{"compound": "orthorhombic La2 Pt9 Rh1", "space_group": "Cmmm", "method": "r²SCAN", "D(E_F) with spin-orbit interaction [per eV per atom]": 0.67, "atomization energy per atom with SOC [eV/atom]": 5.71}
{"compound": "orthorhombic Pt1 Y2", "space_group": "Pnma", "method": "r²SCAN", "D(E_F) with spin-orbit interaction [per eV per atom]": 0.95, "atomization energy per atom with SOC [eV/atom]": 5.43}
{"compound": "orthorhombic Ca2 Ir1 Si3", "space_group": "Fmmm", "method": "r²SCAN", "D(E_F) with spin-orbit interaction [per eV per atom]": 0.46, "atomization energy per atom with SOC [eV/atom]": 4.75}
{"compound": "RbK2Te3", "space_group": "Cmcm", "method": "r2SCAN+rVV10", "D(E_F) with spin-orbit interaction [per eV per atom]": 0.28}
{"compound": "LaIrGe", "space_group": "P63/mmc", "method": "r²SCAN", "D(E_F) with spin-orbit interaction [per eV per atom]": 0.81}
{"compound": "tetragonal Pd1 Ta1 V1", "space_group": "P4/nmm", "method": "r²SCAN", "D(E_F) with spin-orbit interaction [per eV per atom]": 0.86}
{"compound": "tetragonal Ge1 Pt5 Sb1", "space_group": "P4/mmm", "method": "r²SCAN", "D(E_F) with spin-orbit interaction [per eV per atom]": 0.51}
{"compound": "tetragonal Au1 Ca2 N1 Rh1", "space_group": "P4/mmm", "method": "r²SCAN", "D(E_F) with spin-orbit interaction [per eV per atom]": 0.35}